Relaxed structures from a DFT study of CH4 adsorbed on Al-terminated Al3Ti(110) precovered with 8.6 CH3 per nm²

They can include metastable forms and reference structures, such as a clean host or a free molecule. Learned potentials proposed many of the starting structures, and made any amorphous part.

A slab (Al66C13H40Ti18), relaxed in rev-vdW-DF2 with the first 48 atoms held:
137
Lattice="10.842 0 0 -2.7105 12.9145 0 0 0 27.5" pbc="T T F"
Al 1.355 2.152 6
Al 4.066 2.152 6
Al 6.776 2.152 6
Al 9.487 2.152 6
Al -1.355 6.457 6
Al 1.355 6.457 6
Al 4.066 6.457 6
Al 6.776 6.457 6
Al -1.355 10.762 6
Al 1.355 10.762 6
Al 4.066 10.762 6
Al 6.776 10.762 6
Al 0 0 7.355
Ti 2.711 0 7.355
Al 5.421 0 7.355
Ti 8.132 0 7.355
Ti 0 4.305 7.355
Al 2.71 4.305 7.355
Ti 5.421 4.305 7.355
Al 8.132 4.305 7.355
Al 0 8.61 7.355
Ti 2.711 8.61 7.355
Al 5.421 8.61 7.355
Ti 8.131 8.61 7.355
Al 1.355 2.152 8.71
Al 4.066 2.152 8.71
Al 6.776 2.152 8.71
Al 9.487 2.152 8.71
Al -1.355 6.457 8.71
Al 1.355 6.457 8.71
Al 4.066 6.457 8.71
Al 6.776 6.457 8.71
Al -1.355 10.762 8.71
Al 1.355 10.762 8.71
Al 4.066 10.762 8.71
Al 6.776 10.762 8.71
Ti 0 0 10.066
Al 2.711 0 10.066
Ti 5.421 0 10.066
Al 8.132 0 10.066
Al 0 4.305 10.066
Ti 2.71 4.305 10.066
Al 5.421 4.305 10.066
Ti 8.132 4.305 10.066
Ti 0 8.61 10.066
Al 2.711 8.61 10.066
Ti 5.421 8.61 10.066
Al 8.131 8.61 10.066
Al 1.338 2.118 11.427
Al 9.455 2.105 11.361
Al -1.324 6.467 11.433
Al 4.057 6.496 11.371
Al 6.754 6.502 11.421
Al -1.316 10.786 11.35
Al 4.095 10.779 11.412
Al 6.81 10.767 11.416
Al 4.073 2.125 11.456
Al 1.382 6.434 11.549
Al 1.372 10.756 11.458
Al 6.764 2.148 11.603
Ti -0.061 4.271 12.711
Ti 5.368 4.362 12.697
Ti 2.824 8.602 12.731
Ti 8.205 8.625 12.703
Ti 5.463 12.894 12.748
Al 10.82 0.033 12.806
Al 0.071 8.592 12.816
Ti -0.009 12.873 12.84
Al 2.673 4.184 12.868
Al 8.077 4.479 12.944
Al 5.507 8.706 12.874
Al 2.695 12.796 12.897
Al 9.374 2.28 13.936
Al -1.307 10.636 13.938
Al 4.054 6.281 13.964
Al 1.256 2.164 14.21
Al 4.247 2.165 14.202
Al -1.206 6.458 14.209
Al 6.786 6.676 14.245
Al 1.455 10.492 14.245
Al 6.872 10.721 14.237
Al 4.144 10.825 14.205
H 7.725 0.247 14.782
H 2.897 8.6 14.77
H 2.512 0.061 14.982
Al 0.923 4.863 15.017
C 8.226 1.193 15.145
Al 6.153 4.022 15.082
C 2.978 7.513 15.091
C -0.898 12.129 15.226
H 1.962 7.225 15.377
H -1.845 12.58 15.52
H 7.382 1.764 15.552
H 8.844 0.851 15.99
H 3.572 7.636 16.014
H -0.451 11.675 16.116
C 4.426 1.682 16.168
C 0.857 2.003 16.21
C -1.015 6.987 16.159
C 6.367 7.068 16.199
H 6.11 8.137 16.232
C 1.108 10.069 16.196
C 7.216 10.701 16.238
C 4.024 11.139 16.204
H 9.185 7.863 16.343
H 0.112 9.624 16.34
H 3.721 0.877 16.422
H 0.151 1.174 16.368
H 5.434 1.298 16.391
H 3.138 11.745 16.436
H 0.007 7.269 16.453
H 1.847 9.335 16.543
H 8.189 10.249 16.486
H 0.36 2.885 16.636
H 5.522 6.509 16.628
H 4.903 11.693 16.554
H 7.2 11.717 16.666
H 1.748 1.794 16.822
H 9.499 6.178 16.834
H 6.443 10.117 16.755
H 3.958 10.203 16.779
H 4.228 2.523 16.853
C 1.671 5.024 16.851
H 7.235 6.912 16.855
H 1.192 10.944 16.857
C 6.779 3.947 16.955
H 2.518 4.329 16.968
H 7.745 4.465 17.059
H 2.016 6.033 17.109
H 6.9 2.92 17.327
H 6.06 4.455 17.618
H 0.91 4.739 17.594
H 9.353 2.248 18.434
H 9.633 3.954 18.902
C 9.62 2.917 19.261
H -0.23 2.647 19.642
H 8.877 2.823 20.061

A slab (Al66C13H40Ti18), relaxed in rev-vdW-DF2 with the first 48 atoms held:
137
Lattice="10.842 0 0 -2.7105 12.9145 0 0 0 27.5" pbc="T T F"
Al 1.355 2.152 6
Al 4.066 2.152 6
Al 6.776 2.152 6
Al 9.487 2.152 6
Al -1.355 6.457 6
Al 1.355 6.457 6
Al 4.066 6.457 6
Al 6.776 6.457 6
Al -1.355 10.762 6
Al 1.355 10.762 6
Al 4.066 10.762 6
Al 6.776 10.762 6
Al 0 0 7.355
Ti 2.711 0 7.355
Al 5.421 0 7.355
Ti 8.132 0 7.355
Ti 0 4.305 7.355
Al 2.71 4.305 7.355
Ti 5.421 4.305 7.355
Al 8.132 4.305 7.355
Al 0 8.61 7.355
Ti 2.711 8.61 7.355
Al 5.421 8.61 7.355
Ti 8.131 8.61 7.355
Al 1.355 2.152 8.71
Al 4.066 2.152 8.71
Al 6.776 2.152 8.71
Al 9.487 2.152 8.71
Al -1.355 6.457 8.71
Al 1.355 6.457 8.71
Al 4.066 6.457 8.71
Al 6.776 6.457 8.71
Al -1.355 10.762 8.71
Al 1.355 10.762 8.71
Al 4.066 10.762 8.71
Al 6.776 10.762 8.71
Ti 0 0 10.066
Al 2.711 0 10.066
Ti 5.421 0 10.066
Al 8.132 0 10.066
Al 0 4.305 10.066
Ti 2.71 4.305 10.066
Al 5.421 4.305 10.066
Ti 8.132 4.305 10.066
Ti 0 8.61 10.066
Al 2.711 8.61 10.066
Ti 5.421 8.61 10.066
Al 8.131 8.61 10.066
Al 1.394 6.479 11.348
Al 1.361 2.135 11.437
Al 9.457 2.129 11.351
Al -1.344 6.477 11.419
Al 6.75 6.489 11.433
Al 1.333 10.749 11.444
Al -1.342 10.79 11.357
Al 4.067 10.764 11.405
Al 6.795 10.767 11.419
Al 4.097 2.105 11.451
Al 6.782 2.126 11.572
Al 4.074 6.467 11.553
Ti -0.001 4.326 12.734
Ti 5.43 4.294 12.737
Ti 2.699 8.604 12.735
Ti 8.151 8.624 12.718
Al 10.826 0.07 12.807
Al 2.695 4.197 12.817
Al 5.445 8.738 12.842
Ti -0.02 12.88 12.829
Ti 5.473 12.882 12.757
Al 8.168 4.465 12.857
Al 0.002 8.557 12.872
Al 2.696 12.753 12.872
Al 9.397 2.24 13.926
Al 1.435 6.371 13.93
Al -1.351 10.667 13.957
Al 4.292 2.07 14.193
Al 1.302 2.27 14.213
Al 6.588 6.52 14.163
Al 1.383 10.573 14.217
Al 6.83 10.679 14.226
Al 4.091 10.777 14.206
Al -1.3 6.478 14.255
H 2.903 8.557 14.772
H 5.39 12.877 14.801
Al 6.672 3.634 14.909
Al 4.195 4.945 14.915
H 2.377 0.108 15.006
C 2.703 7.47 15.044
C 8.31 1.033 15.115
C -1.093 12.226 15.237
H 3.702 7.108 15.325
H 7.355 1.365 15.541
H -2.031 12.737 15.478
H 8.995 0.877 15.968
H 2.136 7.581 15.985
C 4.563 1.432 16.101
C 6.397 7.203 16.055
H 5.489 0.836 16.157
C 1.127 2.457 16.214
H 5.48 7.806 16.154
C 0.992 10.174 16.167
C 7.173 10.646 16.224
C 4.007 11.015 16.214
H -0.712 11.763 16.157
C -1.141 6.608 16.262
H 7.242 7.869 16.271
H 0.027 9.655 16.296
H 3.743 0.759 16.392
H 0.827 3.497 16.422
H 8.159 10.217 16.461
H 3.092 11.545 16.507
H 0.336 1.802 16.612
H -0.164 6.237 16.612
H -1.245 7.654 16.592
H 1.774 9.51 16.558
H 4.859 11.604 16.575
H 4.019 10.047 16.74
H 6.419 10.023 16.721
H 7.13 11.653 16.667
H 2.05 2.242 16.773
C 7.256 3.624 16.803
C 3.662 4.992 16.823
H 8.922 6.017 16.765
H 6.378 6.42 16.826
H 0.989 11.07 16.804
H 4.627 2.225 16.858
H 8.35 3.729 16.878
H 2.567 5.019 16.931
H 6.973 2.69 17.31
H 4.071 5.888 17.314
H 4.026 4.114 17.375
H 6.8 4.455 17.362
H 8.197 0.356 18.531
H 9.362 1.721 18.526
H 9.938 0.048 18.822
C 9.115 0.755 18.982
H 8.96 0.894 20.058

A slab (Al66C13H40Ti18), relaxed in rev-vdW-DF2 with the first 48 atoms held:
137
Lattice="10.842 0 0 -2.7105 12.9145 0 0 0 27.5" pbc="T T F"
Al 1.355 2.152 6
Al 4.066 2.152 6
Al 6.776 2.152 6
Al 9.487 2.152 6
Al -1.355 6.457 6
Al 1.355 6.457 6
Al 4.066 6.457 6
Al 6.776 6.457 6
Al -1.355 10.762 6
Al 1.355 10.762 6
Al 4.066 10.762 6
Al 6.776 10.762 6
Al 0 0 7.355
Ti 2.711 0 7.355
Al 5.421 0 7.355
Ti 8.132 0 7.355
Ti 0 4.305 7.355
Al 2.71 4.305 7.355
Ti 5.421 4.305 7.355
Al 8.132 4.305 7.355
Al 0 8.61 7.355
Ti 2.711 8.61 7.355
Al 5.421 8.61 7.355
Ti 8.131 8.61 7.355
Al 1.355 2.152 8.71
Al 4.066 2.152 8.71
Al 6.776 2.152 8.71
Al 9.487 2.152 8.71
Al -1.355 6.457 8.71
Al 1.355 6.457 8.71
Al 4.066 6.457 8.71
Al 6.776 6.457 8.71
Al -1.355 10.762 8.71
Al 1.355 10.762 8.71
Al 4.066 10.762 8.71
Al 6.776 10.762 8.71
Ti 0 0 10.066
Al 2.711 0 10.066
Ti 5.421 0 10.066
Al 8.132 0 10.066
Al 0 4.305 10.066
Ti 2.71 4.305 10.066
Al 5.421 4.305 10.066
Ti 8.132 4.305 10.066
Ti 0 8.61 10.066
Al 2.711 8.61 10.066
Ti 5.421 8.61 10.066
Al 8.131 8.61 10.066
Al 1.338 2.118 11.428
Al 9.455 2.106 11.361
Al -1.323 6.467 11.433
Al 4.057 6.496 11.37
Al 6.754 6.502 11.421
Al -1.316 10.786 11.35
Al 4.095 10.779 11.412
Al 6.81 10.766 11.416
Al 4.073 2.124 11.456
Al 1.383 6.434 11.549
Al 1.372 10.756 11.458
Al 6.765 2.147 11.603
Ti -0.061 4.271 12.711
Ti 5.368 4.362 12.698
Ti 2.824 8.602 12.731
Ti 8.206 8.625 12.703
Ti 5.464 12.893 12.747
Al 10.82 0.034 12.806
Al 0.072 8.592 12.816
Ti -0.01 12.874 12.84
Al 2.673 4.183 12.868
Al 8.077 4.479 12.941
Al 5.508 8.705 12.874
Al 2.695 12.797 12.897
Al 9.371 2.28 13.936
Al -1.307 10.635 13.939
Al 4.054 6.281 13.963
Al 1.253 2.165 14.214
Al 4.246 2.166 14.203
Al -1.205 6.457 14.209
Al 6.787 6.673 14.245
Al 1.454 10.494 14.244
Al 6.872 10.722 14.236
Al 4.143 10.827 14.205
H 7.746 0.231 14.786
H 2.904 8.605 14.769
H 2.51 0.062 14.983
Al 0.929 4.867 15.014
C 8.223 1.191 15.143
Al 6.158 4.018 15.081
C 2.983 7.518 15.091
C -0.901 12.131 15.225
H 1.968 7.233 15.382
H 7.366 1.75 15.538
H -1.848 12.583 15.518
H 8.841 0.867 15.997
H 3.581 7.642 16.012
H -0.456 11.676 16.117
C 4.423 1.681 16.168
C 0.853 2.006 16.214
C -1.009 6.983 16.16
C 6.384 7.055 16.204
C 1.105 10.07 16.194
C 7.214 10.702 16.237
C 4.021 11.138 16.204
H 9.187 7.854 16.349
H 6.165 8.133 16.25
H 0.109 9.624 16.337
H 3.712 0.881 16.423
H 0.15 1.174 16.374
H 5.428 1.288 16.39
H 0.013 7.27 16.45
H 3.133 11.742 16.438
H 1.844 9.336 16.542
H 8.186 10.247 16.487
H 0.353 2.888 16.635
H 5.519 6.521 16.624
H 4.898 11.694 16.556
H 7.2 11.719 16.663
H 1.744 1.802 16.827
C 1.687 5.023 16.845
H 9.513 6.17 16.835
H 6.439 10.12 16.753
H 3.957 10.201 16.779
H 4.233 2.522 16.854
H 7.245 6.859 16.857
H 1.187 10.945 16.855
C 6.792 3.932 16.951
H 2.535 4.326 16.954
H 7.771 4.426 17.049
H 2.035 6.031 17.104
H 6.89 2.903 17.324
H 6.09 4.459 17.616
H 0.931 4.734 17.592
H 9.498 2.553 18.494
H 9.611 4.26 19.026
C 9.645 3.215 19.356
H -0.224 3.006 19.814
H 8.848 3.042 20.089

A slab (Al66C13H40Ti18), relaxed in rev-vdW-DF2 with the first 48 atoms held:
137
Lattice="10.842 0 0 -2.7105 12.9145 0 0 0 27.5" pbc="T T F"
Al 1.355 2.152 6
Al 4.066 2.152 6
Al 6.776 2.152 6
Al 9.487 2.152 6
Al -1.355 6.457 6
Al 1.355 6.457 6
Al 4.066 6.457 6
Al 6.776 6.457 6
Al -1.355 10.762 6
Al 1.355 10.762 6
Al 4.066 10.762 6
Al 6.776 10.762 6
Al 0 0 7.355
Ti 2.711 0 7.355
Al 5.421 0 7.355
Ti 8.132 0 7.355
Ti 0 4.305 7.355
Al 2.71 4.305 7.355
Ti 5.421 4.305 7.355
Al 8.132 4.305 7.355
Al 0 8.61 7.355
Ti 2.711 8.61 7.355
Al 5.421 8.61 7.355
Ti 8.131 8.61 7.355
Al 1.355 2.152 8.71
Al 4.066 2.152 8.71
Al 6.776 2.152 8.71
Al 9.487 2.152 8.71
Al -1.355 6.457 8.71
Al 1.355 6.457 8.71
Al 4.066 6.457 8.71
Al 6.776 6.457 8.71
Al -1.355 10.762 8.71
Al 1.355 10.762 8.71
Al 4.066 10.762 8.71
Al 6.776 10.762 8.71
Ti 0 0 10.066
Al 2.711 0 10.066
Ti 5.421 0 10.066
Al 8.132 0 10.066
Al 0 4.305 10.066
Ti 2.71 4.305 10.066
Al 5.421 4.305 10.066
Ti 8.132 4.305 10.066
Ti 0 8.61 10.066
Al 2.711 8.61 10.066
Ti 5.421 8.61 10.066
Al 8.131 8.61 10.066
Al 1.347 2.138 11.432
Al 6.734 2.18 11.357
Al 9.443 2.174 11.417
Al -1.344 6.477 11.405
Al 4.068 6.472 11.367
Al 6.758 6.463 11.433
Al -1.343 10.774 11.352
Al 4.051 10.769 11.413
Al 6.785 10.786 11.429
Al 4.064 2.112 11.462
Al 1.396 6.425 11.462
Al 1.339 10.714 11.453
Ti 8.079 0.028 12.696
Ti -0.047 4.295 12.691
Ti 8.165 8.622 12.698
Al 10.749 0.09 12.843
Ti 5.419 4.269 12.825
Ti 2.775 8.548 12.799
Al 5.482 8.698 12.827
Ti -0.088 12.83 12.803
Al 2.704 4.225 12.893
Al 8.137 4.396 12.87
Al 0.062 8.508 12.905
Al 2.631 12.839 12.888
Al 6.73 2.05 13.96
Al 4.07 6.379 13.962
Al -1.359 10.61 13.956
Al 4.098 10.887 14.149
Al 3.962 1.925 14.235
Al 9.415 2.032 14.245
Al 1.258 2.347 14.23
Al 9.477 6.434 14.194
Al 6.768 6.557 14.211
Al 1.397 10.568 14.231
Al 1.291 6.111 14.292
Al 6.807 10.612 14.254
H 2.27 0.066 14.981
H 2.992 8.674 15.004
H 5.691 4.337 15.066
C -1.161 12.156 15.243
C 6.454 3.543 15.296
C 3.754 7.89 15.269
H 4.678 8.414 15.537
H -2.111 12.637 15.5
H 7.389 4.053 15.556
C -1.252 7.156 16.081
C 4.016 11.394 16.103
C 4.312 1.501 16.181
C 9.078 1.856 16.231
C 1.355 2.544 16.235
H 6.058 3.062 16.2
C 6.502 6.604 16.22
H 3.34 7.426 16.174
H -0.299 7.676 16.23
H 8.779 7.878 16.246
C 1.092 10.222 16.2
H -0.733 11.716 16.155
H 5.306 1.054 16.33
C 1.599 5.885 16.265
C 7.055 10.552 16.255
H 3.09 11.945 16.305
H 4.862 12.056 16.334
H 8.098 1.401 16.439
H 0.121 9.741 16.388
H 3.568 0.764 16.519
H 2.241 3.124 16.519
H 2.553 5.378 16.481
H 5.533 6.178 16.523
H 8.022 10.092 16.514
H 0.471 3.101 16.569
H 0.789 5.245 16.642
H 6.552 7.639 16.587
H 1.872 9.54 16.57
H 9.846 1.206 16.678
H 9.117 2.827 16.747
H 7.288 6.033 16.73
H 6.263 9.945 16.717
H 7.018 11.551 16.714
H 1.381 1.584 16.768
H 4.229 2.377 16.84
H -1.33 6.359 16.836
H 1.567 6.827 16.83
H 4.056 10.527 16.778
H 1.144 11.138 16.808
H 8.294 4.484 18.466
H -0.758 4.458 18.616
C 9.141 4.634 19.149
H 9.124 5.662 19.529
H 9.06 3.928 19.983

A slab (Al66C13H40Ti18), relaxed in rev-vdW-DF2 with the first 48 atoms held:
137
Lattice="10.842 0 0 -2.7105 12.9145 0 0 0 27.5" pbc="T T F"
Al 1.355 2.152 6
Al 4.066 2.152 6
Al 6.776 2.152 6
Al 9.487 2.152 6
Al -1.355 6.457 6
Al 1.355 6.457 6
Al 4.066 6.457 6
Al 6.776 6.457 6
Al -1.355 10.762 6
Al 1.355 10.762 6
Al 4.066 10.762 6
Al 6.776 10.762 6
Al 0 0 7.355
Ti 2.711 0 7.355
Al 5.421 0 7.355
Ti 8.132 0 7.355
Ti 0 4.305 7.355
Al 2.71 4.305 7.355
Ti 5.421 4.305 7.355
Al 8.132 4.305 7.355
Al 0 8.61 7.355
Ti 2.711 8.61 7.355
Al 5.421 8.61 7.355
Ti 8.131 8.61 7.355
Al 1.355 2.152 8.71
Al 4.066 2.152 8.71
Al 6.776 2.152 8.71
Al 9.487 2.152 8.71
Al -1.355 6.457 8.71
Al 1.355 6.457 8.71
Al 4.066 6.457 8.71
Al 6.776 6.457 8.71
Al -1.355 10.762 8.71
Al 1.355 10.762 8.71
Al 4.066 10.762 8.71
Al 6.776 10.762 8.71
Ti 0 0 10.066
Al 2.711 0 10.066
Ti 5.421 0 10.066
Al 8.132 0 10.066
Al 0 4.305 10.066
Ti 2.71 4.305 10.066
Al 5.421 4.305 10.066
Ti 8.132 4.305 10.066
Ti 0 8.61 10.066
Al 2.711 8.61 10.066
Ti 5.421 8.61 10.066
Al 8.131 8.61 10.066
Al 1.349 2.139 11.433
Al 6.734 2.179 11.358
Al 9.443 2.176 11.418
Al -1.343 6.476 11.406
Al 4.068 6.472 11.365
Al 6.758 6.463 11.434
Al -1.342 10.773 11.353
Al 4.052 10.77 11.414
Al 6.786 10.79 11.431
Al 4.064 2.112 11.461
Al 1.398 6.424 11.463
Al 1.339 10.713 11.451
Ti 8.079 0.034 12.697
Ti -0.046 4.297 12.69
Ti 8.166 8.622 12.697
Al 10.749 0.098 12.848
Ti 5.42 4.268 12.827
Ti 2.777 8.548 12.797
Al 5.484 8.702 12.825
Ti -0.088 12.829 12.804
Al 2.705 4.224 12.891
Al 8.139 4.399 12.872
Al 0.063 8.503 12.908
Al 2.63 12.841 12.885
Al 6.731 2.048 13.962
Al 4.071 6.379 13.956
Al -1.36 10.606 13.957
Al 4.099 10.896 14.148
Al 3.962 1.925 14.233
Al 1.258 2.35 14.231
Al 9.478 6.438 14.206
Al 6.77 6.562 14.212
Al 1.397 10.574 14.226
Al 9.414 2.044 14.253
Al 1.292 6.111 14.292
Al 6.807 10.612 14.257
H 2.268 0.066 14.98
H 2.996 8.691 14.98
H 5.679 4.343 15.054
C 3.754 7.903 15.247
C -1.161 12.155 15.242
C 6.441 3.548 15.287
H 4.678 8.425 15.521
H -2.112 12.635 15.501
H 7.374 4.059 15.552
C -1.251 7.105 16.113
C 4.01 11.398 16.104
C 4.32 1.488 16.175
C 9.085 1.901 16.243
C 1.375 2.542 16.235
H 6.041 3.07 16.191
C 6.489 6.605 16.22
H 3.334 7.446 16.152
C 1.087 10.207 16.19
H -0.732 11.714 16.153
H 5.316 1.046 16.318
C 1.626 5.882 16.262
H -0.299 7.621 16.281
H 8.78 7.821 16.301
C 7.05 10.552 16.258
H 3.078 11.936 16.309
H 4.849 12.07 16.331
H 0.116 9.721 16.371
H 3.581 0.745 16.51
H 8.102 1.458 16.463
H 2.264 3.12 16.513
H 2.587 5.384 16.465
H 5.511 6.197 16.517
H 8.014 10.087 16.519
H 0.495 3.1 16.578
H 0.827 5.235 16.648
H 6.553 7.641 16.587
H 1.867 9.521 16.551
H 9.849 1.25 16.695
H 9.138 2.88 16.746
H 7.262 6.022 16.736
H 6.253 9.95 16.718
H 7.015 11.552 16.717
H 1.404 1.581 16.765
H 4.234 2.359 16.841
H 9.514 6.285 16.845
H 1.593 6.824 16.827
H 4.064 10.531 16.777
H 1.136 11.115 16.811
H 4.802 8.317 18.505
H 3.156 9.01 18.679
H 3.41 7.245 18.855
C 3.845 8.236 19.036
H 4.013 8.368 20.111

A slab (Al66C12H36Ti18), relaxed in rev-vdW-DF2 with the first 48 atoms held:
132
Lattice="10.842 0 0 -2.7105 12.9145 0 0 0 27.5" pbc="T T F"
Al 1.355 2.152 6
Al 4.066 2.152 6
Al 6.776 2.152 6
Al 9.487 2.152 6
Al -1.355 6.457 6
Al 1.355 6.457 6
Al 4.066 6.457 6
Al 6.776 6.457 6
Al -1.355 10.762 6
Al 1.355 10.762 6
Al 4.066 10.762 6
Al 6.776 10.762 6
Al 0 0 7.355
Ti 2.711 0 7.355
Al 5.421 0 7.355
Ti 8.132 0 7.355
Ti 0 4.305 7.355
Al 2.71 4.305 7.355
Ti 5.421 4.305 7.355
Al 8.132 4.305 7.355
Al 0 8.61 7.355
Ti 2.711 8.61 7.355
Al 5.421 8.61 7.355
Ti 8.131 8.61 7.355
Al 1.355 2.152 8.71
Al 4.066 2.152 8.71
Al 6.776 2.152 8.71
Al 9.487 2.152 8.71
Al -1.355 6.457 8.71
Al 1.355 6.457 8.71
Al 4.066 6.457 8.71
Al 6.776 6.457 8.71
Al -1.355 10.762 8.71
Al 1.355 10.762 8.71
Al 4.066 10.762 8.71
Al 6.776 10.762 8.71
Ti 0 0 10.066
Al 2.711 0 10.066
Ti 5.421 0 10.066
Al 8.132 0 10.066
Al 0 4.305 10.066
Ti 2.71 4.305 10.066
Al 5.421 4.305 10.066
Ti 8.132 4.305 10.066
Ti 0 8.61 10.066
Al 2.711 8.61 10.066
Ti 5.421 8.61 10.066
Al 8.131 8.61 10.066
Al 9.458 2.128 11.349
Al 1.394 6.478 11.348
Al 1.361 2.135 11.437
Al -1.343 6.477 11.418
Al 6.75 6.489 11.432
Al 1.333 10.75 11.443
Al -1.343 10.789 11.357
Al 4.065 10.766 11.405
Al 6.795 10.767 11.419
Al 4.097 2.105 11.453
Al 6.783 2.126 11.572
Al 4.074 6.467 11.552
Ti 0 4.327 12.734
Ti 5.432 4.293 12.738
Ti 2.698 8.604 12.735
Ti 8.15 8.624 12.717
Al 10.823 0.07 12.807
Al 2.697 4.194 12.825
Al 5.444 8.739 12.842
Ti -0.022 12.878 12.83
Ti 5.471 12.88 12.755
Al 8.17 4.467 12.854
Al 0.001 8.556 12.87
Al 2.694 12.758 12.872
Al 9.39 2.239 13.922
Al 1.434 6.369 13.931
Al -1.355 10.663 13.957
Al 4.288 2.074 14.195
Al 1.295 2.267 14.212
Al 6.592 6.524 14.164
Al 1.38 10.572 14.215
Al 6.828 10.678 14.23
Al 4.089 10.779 14.204
Al -1.302 6.482 14.255
H 2.888 8.565 14.767
H 5.385 12.879 14.803
Al 6.683 3.637 14.907
Al 4.209 4.954 14.919
H 2.372 0.108 15.004
C 2.711 7.471 15.033
C 8.303 1.035 15.116
C -1.096 12.224 15.234
H 3.72 7.121 15.29
H 7.347 1.368 15.537
H -2.035 12.733 15.477
H 8.986 0.882 15.972
H 2.16 7.569 15.985
C 4.529 1.458 16.113
C 6.375 7.202 16.056
H 5.475 7.834 16.133
H 5.489 0.926 16.218
C 1.096 2.445 16.211
C 0.982 10.162 16.162
C 7.16 10.65 16.23
C 3.988 11.027 16.21
H -0.714 11.761 16.154
C -1.144 6.608 16.263
H 7.235 7.841 16.297
H 0.017 9.643 16.285
H 3.744 0.735 16.378
H 0.807 3.488 16.421
H 8.147 10.226 16.472
H 3.074 11.565 16.489
H 0.289 1.801 16.598
H -0.155 6.271 16.612
H -1.289 7.646 16.6
H 1.762 9.495 16.551
H 4.84 11.611 16.576
H 6.405 10.023 16.722
H 3.987 10.061 16.741
H 7.11 11.657 16.675
H 2.008 2.212 16.78
C 7.288 3.618 16.795
C 3.705 4.996 16.835
H 8.941 5.983 16.76
H 6.31 6.42 16.825
H 0.978 11.054 16.805
H 4.506 2.263 16.861
H 8.387 3.6 16.857
H 2.634 4.784 16.975
H 6.906 2.734 17.328
H 6.937 4.509 17.337
H 3.917 5.982 17.275
H 4.269 4.251 17.416
